DFT results

Ru(0001) with 1.0 Cl/nm² on the terrace, etch step *RuO2Cl + *Cl → RuO2Cl2(g) (the Ru is an adatom, and takes Cl from the terrace), 1.01 nm² cell by rev-vdW-DF2//r2SCAN+rVV10 (remark: not checked against measurements; a structure isn't fully relaxed) → desorption energy of the gaseous product (from its lowest adsorbed form found) 5.46 eV
MoO(OH)3(H2O) + NH3 = MoO(NH3)(OH)3(H2O) (aqueous) by PBE0-D3(BJ)/SMD//B3LYP-D4 with 12 explicit outer waters (remark: not checked against measurements, and ωB97M-V/SMD's mean absolute error on binding constants is 1.8 log units) → log10 of the equilibrium constant at 25 °C 2.5
*Nb(CH3O)3 → *Nb(CH3O)2 + *CH3O on the Si-terminated (10-12) facet of NbSi2 by r2SCAN+rVV10//rev-vdW-DF2 (remark: the same calculation in rev-vdW-DF2 missed its lab check; the surface itself rearranges) → activation barrier from the adsorbed reactant 0.02 eV
bare tungsten(110), (cyclopentadienyl)tris(dimethylamido)hafnium adsorbed on a full inhibitor layer of pyrrole (bound by pyrrole → C4H4N* + ½ H2; 4.7 per nm²), less one molecule per cell,, 1.48 nm² cell by rev-vdW-DF2//r2SCAN+rVV10 (remark: not checked against measurements) → molecular adsorption energy (negative if bound) -0.97 eV
clean Si(100)-p(2×2) surface with asymmetric dimers, Cl atom (bonded to Si of the surface; one of 2 alike) of reacted MoOCl4 (split into Cl2MoO (on Si) and 2 × Cl (on Si)), coverage 0.85 per nm² by r2SCAN ΔSCF on r2SCAN+rVV10 geometries (remark: not checked against measurements; other products may be lower) → core-level Cl 2p3/2 binding-energy shift (relative to Cl bonded to Mo in gaseous MoOCl4) -1.77 eV, initial-state part of the Cl 2p3/2 shift (relative to Cl bonded to Mo in gaseous MoOCl4) -0.50 eV, final-state (screening) part of the Cl 2p3/2 shift (relative to Cl bonded to Mo in gaseous MoOCl4) -1.27 eV
Ti-substituted ZrO2 with the tetragonal P42/nmc structure and an Ti cation fraction of 12.5%, stress-free, one quasi-random Zr28Ti4O64 cell by DFT-PBEsol (remark: not checked against measurements) → shortest edge of the pseudocubic cell 5.039 Å, middle edge of the pseudocubic cell 5.057 Å, longest edge of the pseudocubic cell 5.213 Å
Me-amd adsorbed on Sc/Si-terminated ScSi(010) (axes c < a < b), Me-amd: N,N'-dimethylacetamidinate by rev-vdW-DF2 (remark: the program warned about an electronic state) → shortest bond from adsorbate N to surface Sc 2.17 Å, longest C-N bond length within the adsorbate 1.46 Å, C-C bond length within the adsorbate 1.51 Å
α-Al2O3 in R-3c, Br-for-O substitution, net spin 0 μB at charge +1 and 1 μB at charge 0 by DD-r2SCAN (remark: one charge is never the lowest (negative U); one vibration describes it poorly; such values missed their lab check) → Huang Rhys factor (charge +1, from the geometry of charge 0) 78, effective phonon energy (charge +1, along the +1/0 configuration coordinate) 39 meV, effective phonon energy (charge 0, along the +1/0 configuration coordinate) 36 meV, emission width at 0 K (hole capture at charge 0) 0.69 eV
Hf0.5Zr0.5O2:Er (Pca2₁, 6.25% cation-site substitution, 1.56% of O sites vacant for charge balance), (111) film at +2% biaxial strain, one quasi-random Hf15Zr15Er2O63 cell, single domain, axis 1 the long one and 3 along the polarization as counted from fluorite by r2SCAN+rVV10 (remark: not checked against measurements) → elastic constant C11 307 GPa, elastic constant C22 370 GPa, elastic constant C33 370 GPa, elastic constant C23 113 GPa, elastic constant C13 85 GPa, elastic constant C12 112 GPa
OH⁻-mediated Ge–Si bond scission in the SiGe model cluster GeH(SiH3)F-SiH3 in water, 3 further explicit waters, etchant at 1 mol/L, associative path by LC-ωPBE-D3(BJ)/SMD//B3LYP-D4 (remark: this method missed its lab check; no saddle was found, so a constrained structure stands in for it) → Gibbs energy of the second transition state relative to the separated reactants (Ge-O forms and Ge-Si breaks, 25 °C) 165.7 kJ/mol
rutile SnO2, As-for-Sn substitution, in its lowest form at each charge by hybrid DFT (HSE06) (remark: not checked against measurements) → change in formation energy at a hydrostatic volume change of -1.5% (charge +1, Fermi level at the valence band top) -208 meV, change in formation energy at a hydrostatic volume change of +1.5% (charge +1, Fermi level at the valence band top) 194 meV, change in formation energy at -2% biaxial strain in the (001) plane (charge +1, Fermi level at the valence band top) -308 meV, change in formation energy at +2% biaxial strain in the (001) plane (charge +1, Fermi level at the valence band top) 206 meV, change in formation energy at -1% strain under uniaxial stress along [100] (charge +1, Fermi level at the valence band top) -30 meV, change in formation energy at +1% strain under uniaxial stress along [100] (charge +1, Fermi level at the valence band top) 26 meV
subsurface N interstitial in Mo(111), 1.9 N atoms/nm², most stable site up to 2.15 Å deep by BEEF-vdW on rescaled rev-vdW-DF2 geometries (remark: the same calculation in rev-vdW-DF2 missed its lab check on pure metals) → absorption energy (N taken from gaseous NH3 minus 3/2 H2, negative if exothermic) 1.28 eV, energy relative to N on the surface 1.80 eV
amorphous Si3N4 with 4.3 NH2 and 4.3 NH per 100 Å² of surface, tricarbonyl(trimethylenemethane)ruthenium adsorbed on a full inhibitor layer of HCOOH (bound by HCOOH + NH2* → CHO2* + NH3; 4.3 per nm²), 1.16 nm² cell by transition-state theory on rev-vdW-DF2//r2SCAN+rVV10 (remark: not checked against measurements; one patch of a glass that a learned potential made; the slab has a lower form; with estimated vibrations) → log10 of the rate constant of molecular desorption in s⁻¹ (150 °C) 12.5
model of the nitrided Si(001)–SiO2 interface, O atom (bonded to 2 Si at 1.63 to 1.64 Å with an angle of 142°; 3.2 Å from the defect's centre; 1.7 Å into the amorphous SiO2 from the interface) at a Si dangling bond (backed by three Si, a model of the Pb1 centre) (charge 0; spin moment 1 μB; 0.6 Å into the Si from the interface) in a stack by r2SCAN ΔSCF on HSE06 geometries (remark: atoms' shifts narrowly missed their lab check; one small model of the interface; the mean of any spin-split line) → core-level O 1s binding-energy shift (relative to the same atom without the defect) -0.04 eV
the aqueous equilibrium [Cu(H2O)6]²⁺ + C3H3N2⁻ ⇌ [Cu(C3H4N2)(OH)(H2O)3]⁺ + 2 H2O, ligand, in any protonation state: pyrazole by PBE0-D3(BJ)/SMD//B3LYP-D4 with 12 explicit outer waters (remark: the same calculation in ωB97M-V/SMD missed its lab check; the method's mean absolute error on like measurements is 2.2 log units) → log10 of the binding constant at 25 °C 13.4
amorphous SiO2 with 4.1 OH per nm², Co atom (in a molecule with no bond to the surface; bonded to 5 C and Co; one of 2 alike) of intact adsorbed dicobalt hexacarbonyl tert-butylacetylene, coverage 0.69 per nm² by PBEsol ΔSCF on r2SCAN+rVV10 geometries (remark: not checked against measurements; one small patch, and a learned potential made the glass; the surface is metastable, as it has a lower form; less sure for a transition metal in a compound) → core-level Co 2p3/2 binding-energy shift (relative to Co bonded to 5 C and Co in gaseous CCTBA) -0.68 eV